{"compound": "Rb2KF6", "space_group": "Amm2", "method": "r²SCAN", "formation energy from the elements [eV atom⁻¹]": -2.0}
{"compound": "C11H10ClNO3", "space_group": "P2_1", "method": "r2SCAN+rVV10 shifted to the HSE06 gap", "Abbe number (νd)": 12}
{"compound": "BaAu2GeTe2S2", "space_group": "C2", "method": "r2SCAN+rVV10", "quadrupole asymmetry parameter for germanium": 0.32}
{"compound": "Zr4Ni2N", "space_group": "Fd-3m", "system": "neutral Zr vacancy, site 16c at 0 0 0, Zr-rich", "method": "r²SCAN", "formation energy before relaxation [eV]": 3.72}
{"compound": "Ti2MnNiIr2Ga2", "space_group": "P-4m2", "method": "r2SCAN + spin-orbit coupling", "MAE/V [MJ/m³]": 0.79, "MCA energy [meV per magnetic atom]": 0.28, "μ₀H_a [T]": 7.4, "magnetic hardness parameter κ": 3.71, "theoretical maximum energy product [kJ/m³]": 14}
{"compound": "Cm AlGa3N4(010) [wurtzite (11-20)] on P-43m Cu3VS4(100)", "method": "r2SCAN+rVV10", "interface separation energy [J m-2]": 0.99, "potential step due to the interface dipole [eV]": 0.18}
{"compound": "Cu2ZnGeSe2S2", "space_group": "Fmm2", "method": "HSE06 + spin-orbit coupling", "intrinsic Seebeck coefficient at 600 K [uV/K]": -488, "intrinsic Seebeck coefficient at 900 K [uV/K]": -320}
{"compound": "Cd2Ru(CN)6", "space_group": "P-31m", "system": "300 K", "method": "r²SCAN", "heat-carrier mean free path (median) [nm]": 30, "median group speed of heat-conducting phonon modes [km/s]": 2.1, "median τph (heat carriers) [ps]": 13}
{"compound": "NaHgBrF2", "space_group": "P2_1/m", "method": "r2SCAN+rVV10", "mercury electric field gradient (Vzz) [×10²¹ V/m²]": -25.6, "quadrupole asymmetry parameter for mercury": 0.56}
{"compound": "CsPd(SO4)2", "space_group": "P-1", "method": "r2SCAN shifted to the HSE06 gap", "direct-transition absorption coefficient α(589 nm) [per μm]": 21, "theoretical maximum power conversion efficiency of a 0.5 μm thick solar cell from direct absorption [%]": 30.2}
{"compound": "CaAuIn2", "space_group": "Cmcm", "method": "r²SCAN", "abs(CQ) for Au [MHz]": 84.1, "highest Au NQR frequency [MHz]": 43.6}
{"compound": "SmCuS2", "space_group": "P21/c", "method": "GW (G0W0@r2SCAN)", "remark": "4f levels left out", "computed minimum direct band gap [eV]": 2.20}
{"compound": "AlP(110)/TlI(001) heterostructure", "method": "r2SCAN+rVV10 with HSE06 band edges", "remark": "this method missed its lab check", "conduction band lineup (film measured from the substrate) [eV]": 0.29}
{"compound": "BaIrTeO6", "space_group": "P312", "method": "r²SCAN", "1D u_rms(Ba) at 0 K [Å]": 0.039, "1D u_rms(Ir) at 0 K [Å]": 0.028, "1D u_rms(Te) at 0 K [Å]": 0.030, "1D u_rms(O) at 0 K [Å]": 0.057}
{"compound": "Na2SeO3", "space_group": "P2_1/c", "method": "r²SCAN", "effective mass of the electron polaron [mₑ]": 5.8}
{"compound": "Cu2CdSnTe3S", "space_group": "Cm", "method": "r2SCAN+rVV10", "1D u_rms(Cu) at 298 K [Å]": 0.140, "1D u_rms(Cd) at 298 K [Å]": 0.134, "1D u_rms(Sn) at 298 K [Å]": 0.108, "1D u_rms(Te) at 298 K [Å]": 0.112, "1D u_rms(S) at 298 K [Å]": 0.111}
{"compound": "Mg8Pt2Ga", "space_group": "C2/m", "method": "r²SCAN", "platinum electric field gradient (Vzz) [×10²¹ V/m²]": 5.53, "quadrupole asymmetry parameter for platinum": 0.11}
{"compound": "Li2IrO3", "space_group": "C2/c", "method": "r²SCAN", "conduction-band effective mass [mₑ]": 13.00}
{"compound": "Cu6CrO8", "space_group": "Pm-3", "system": "300 K", "method": "r2SCAN+U", "κ_lat [W/m·K]": 15, "phonon thermal conductivity of the isotopically pure crystal [W/m·K]": 15, "κph with boundary scattering for 100 nm grains [W/m·K]": 8.7, "lattice thermal diffusivity αL [mm²/s]": 4.8, "constant-volume volumetric heat capacity ρc_v [MJ/(m³ K)]": 3.09, "heat-capacity-weighted phonon–phonon linewidth in per cent of frequency": 2.6}
{"compound": "AgNiIrF6", "space_group": "P-31c", "method": "r2SCAN+U", "iridium electric field gradient (Vzz) [×10²¹ V/m²]": -3.50, "quadrupole asymmetry parameter for iridium": 0.00, "abs(CQ) for Ir [MHz]": 69.0, "highest Ir NQR frequency [MHz]": 34.5}
{"compound": "CsHgN", "space_group": "C2/m", "method": "r2SCAN+rVV10", "ΔE_hull [meV per atom]": 54, "cohesive energy Ec [eV atom⁻¹]": 2.34, "DOS at the Fermi level [per eV per atom]": 0.58, "bare electronic specific heat coefficient γ [mJ/(mol K²)]": 4.08, "ρ [g/cm3]": 5.86, "formation enthalpy with spin-orbit coupling [eV atom⁻¹]": -0.244}
{"compound": "Cs2KU2S7", "space_group": "Cmcm", "method": "r2SCAN+rVV10", "magnetization M [μB per atom]": 0.1}
{"compound": "SrMg5Bi4", "space_group": "P-3m1", "system": "holes", "method": "r2SCAN + spin-orbit coupling", "remark": "The undoped crystal's own electrons and holes change the coefficient by 10 μV/K or more up to 10¹⁹ per cm³ at 300 K, up to 10²⁰ at 600 K and up to 10²⁰ at 900 K, and the second set's often at heavier doping and lower temperature too. Those values, of which some even have their sign reversed, hang on the gap, and on giving electrons and holes the same relaxation time. r2SCAN usually makes a gap too narrow. HSE06 gives these bands no gap", "S at carrier concentration 1e+18 cm⁻³ and T = 300 K [uV/K]": -22}
{"compound": "BaMgO2", "space_group": "Cmcm", "system": "Ba-on-Mg antisite (BaMg), defect formation energy minimized over growth conditions", "method": "r2SCAN with HSE06 band edges", "defect formation energy with EF halfway between the VBM and CBM [eV]": 1.86}